Crystal  Symmetry  System  Method  Remark  Result
Cu substituting for Si at the coincidence interface of B20 CoSi(001) with O-terminated α-quartz SiO2(0001)  -  substituting for Si 1.7 Å from the interface plane, one solute atom per 1.54 nm², matched at 8:7 surface cells, rotated by 0°, SiO2 strained by 2.9% and 1.8%  r2SCAN  not checked against measurements; an idealized interface, with no sites tried inside the SiO2; the partner has distorted; r2SCAN probably overstates its magnetism; the host has moments that may be an artifact; the interface was relaxed in a higher electronic state  E_seg relative to a substitutional site in bulk CoSi (negative if bound) -0.96 eV
wurtzite GaN  P63mc  defect pair of an O-for-N substitution and a Mn-for-Ga substitution, charge 0, spin 5/2, about Cs symmetry, nucleus: N with 3 Ga at 1.90 to 1.92 Å and 1 Mn at 2.05 Å, 2.05 Å from the atom with the most spin, mean of 3 alike  HSE06  -  ¹⁴N isotropic hyperfine coupling constant 0.86 MHz; ¹⁴N anisotropic hyperfine constant b (A∥ = a + 2b) 0.32 MHz; e²Qq/h (¹⁴N) -1.42 MHz; electric field gradient asymmetry parameter 0.06; local spin population from Voronoi analysis 0.063 electrons; net s-electron spin within the atom's projector augmented-wave sphere 0.001 electrons
amorphous In-Ga-Zn oxide (In:Ga:Zn = 2:3:1)  -  metal with a share of the trapped electrons at an O vacancy (charge 0)  r²SCAN ΔSCF  not checked against measurements; a learned potential made the glass; some sites include a lasting rearrangement of the glass  Ga 2p XPS binding-energy shift from the element's average in the defect-free film (mean over 32 Ga-occupied sites) -0.35 eV; ΔEB(Ga 2p) relative to the Ga average in the defect-free film (minimum of 32 Ga sites) -1.04 eV; Ga 2p chemical shift with respect to the average Ga 2p binding energy in the defect-free film, highest of 32 sites where that atom is gallium 0.10 eV; 1σ scatter in ΔEB(Ga 2p) over 32 sites where the atom is Ga 0.29 eV; mean Ga 2p binding energy of the 29 sites bound to 3 O minus that of all Ga atoms in the defect-free film -0.34 eV; mean Ga 2p binding energy of the 3 sites bound to 4 O minus that of all Ga atoms in the defect-free film -0.44 eV
wurtzite AlN  -  defect pair of a Zn-for-Al substitution and a Li-for-Al substitution, charge 0, spin 3/2, about Cs symmetry, nucleus: Al with 4 N at 1.86 to 1.89 Å, 3.82 Å from the atom with the most spin, mean of 2 alike  HSE06  the isotropic part lacks core polarization  isotropic component of the aluminum-27 hyperfine interaction -8.84 MHz; ²⁷Al anisotropic hyperfine constant b (A∥ = a + 2b) 0.32 MHz
Σ7 (321) symmetric tilt boundary about [-111] in CsCl-type RuAl with nickel in place of ruthenium  -  1.0 solute atoms per nm²  r2SCAN  -  nearest-neighbour Ni–Al spacing (minimum) 2.41 Å; nearest-neighbour Ni–Ru spacing (minimum) 2.74 Å; Bader partial charge on the Ni solute -1.66 e; dilation normal to the GB plane relative to the clean GB -0.05 Å
cubic Ga3AlP4  P-43m  Nb-for-Ga substitution, an ordered alloy  r2SCAN  -  closest niobium–phosphorus distance, charge state +2 2.41 Å; distance of the Nb atom from the lattice site, charge +2 0.02 Å; closest niobium–phosphorus distance, charge state +1 2.44 Å; distance of the Nb atom from the lattice site, charge +1 0.02 Å; closest niobium–phosphorus distance, charge state 0 2.46 Å; distance of the Nb atom from the lattice site, charge 0 0.01 Å
the reaction SiH3N(CH3)2* → SiH2N(CH3)2* + H* on Si-terminated PtSi(011) (axes b < a < c) precovered with 3.8 CH3 per nm²  -  1.58 nm² cell  rev-vdW-DF2  -  d(Si–H) at the transition state for the bond being cleaved 1.59 Å; transition-state imaginary-mode wavenumber with immobile slab atoms, sign dropped 92 cm^-1; total net Bader charge of the adsorbed species in the TS geometry 0.01 e; zero-point energy correction to the forward activation energy -0.03 eV
hexagonal Pd2Si  P-62m  Ru at an interstitial site  RPBE on r²SCAN geometries  not checked against measurements; it pushes an atom of Pd off its site  solution energy of Ru relative to bulk Ru 0.86 eV
gas-phase dissociative ionization e⁻ + Pd(MeCp)(allyl) → Pd(allyl)⁺ + MeCp + 2 e⁻  -  -  r²SCAN-D4//ωB97X-D3(BJ)  not checked against measurements  thermochemical threshold at 0 K 9.52 eV
Zn2SnO4 (P4122) with Mo on 12.5% of the Zn sites (3.1×10²¹ cm⁻³)  -  periodic array of neutral dopants, site beside 6 O, at the undoped r2SCAN lattice  r2SCAN  the same calculation in HSE06 missed its lab check  Δm*_opt/m*_opt due to SOC (rigid-band undoped host, same electron count) 0.0 %
amorphous Ga-Zn oxide (Ga:Zn = 5:1)  -  O atom (bonded to 2 Ga and 1 Zn; 3.46 Å from the defect) at an O vacancy (charge 0; the missing O was bonded to 3 Ga; nearest metals Ga at 1.5 Å, Ga at 1.8 Å, Ga at 2.4 Å, Zn at 3.2 Å and Ga at 3.5 Å)  r2SCAN  such values missed their lab check; a learned potential made the glass  ¹⁷O quadrupolar coupling constant C_Q 5.79 MHz; quadrupolar asymmetry parameter ηQ 0.46
TiSi2(001) (Strukturbericht C54, clean surface)  -  surface Ti atom (bonded to 8 Si, and to Cl of the adsorbate; 0.1 Å above the adsorbate-free surface's top heavy atom; one of 2 alike) beside intact adsorbed MoOCl4, coverage 0.64 per nm²  r²SCAN ΔSCF on r²SCAN+rVV10 geometries  its lab check passed, but had no case like this; the thin slab distorts; the surface is metastable, as it has a lower form; partly dissociated, with a bond stretched by over 18%; at best metastable, as a reacted form is lower; may include a change of magnetic state  Ti 2p3/2 binding energy shift relative to the substrate peak 0.39 eV; Ti 2p3/2 final-state shift vs. the substrate line -0.67 eV
gaseous TaF5(NCMe)  -  name: (acetonitrile)pentafluorotantalum  PBE0-D3(BJ)//ωB97X-D3(BJ)  not checked against measurements; the ion may have a lower form  EA_adiab 1.26 eV
cubic MgZn3Se4  P-43m  P-for-Mg substitution, an ordered alloy  r2SCAN  -  local magnetic moment on the P atom in charge state 0, within its PAW sphere 0.33 Bohr magnetons
single Ag adatom at a close-packed step of fcc Co(100)  -  -  transition-state theory on r²SCAN+rVV10 with RPBE's prefactor  this method missed its lab check on barriers  intralayer hop rate per path on the terrace, 25 °C 1.4e+07 s⁻¹; intralayer hop rate per path on the terrace, 100 °C 1.4e+08 s⁻¹; intralayer hop rate per path on the terrace, 250 °C 2.1e+09 s⁻¹; intralayer hop rate per path on the terrace, 400 °C 9.3e+09 s⁻¹
amorphous Ga-Zn oxide (Ga:Zn = 2:1)  -  O atom (neighbours Ga at 1.87 Å (which has 4 O), Ga at 1.89 Å (4 O), Ga at 2.15 Å (5 O)), defect-free, quenched sample 5, 1 eV broadening, energy scale calibrated to ZnO's measured peak  r²SCAN with half a core hole  such values missed their lab check; a learned potential made the glass  O K-edge absorption onset at a cross section of 0.25 Mb 532.72 eV; centroid energy of the O K-edge absorption spectrum between 528 and 548 eV 538.91 eV; energy of the 1st of 3 peaks in the oxygen K-edge X-ray absorption spectrum 534.6 eV; O K-edge absorption peak energy (2nd of 3 peaks) 537.9 eV; oxygen K-edge NEXAFS peak position (3rd peak out of 3) 540.7 eV